trirutile Al2TeO6 by a fit to the RPA's screening (on r²SCAN's bands) => reciprocal screening length 1.48 Å⁻¹
MgAu9 (space group P-3m1) by r2SCAN => total magnetic moment per atom 0.00 μB/atom
dimerized surface with F–Si–CH2–Si–Cl units by PBE => destabilisation due to strain and steric congestion 0.57 eV per dimer, electron removal energy 5.43 eV
C15 LaPt2 (space group Fd-3m), (100) surface by PBE => vacuum work function 3.03 eV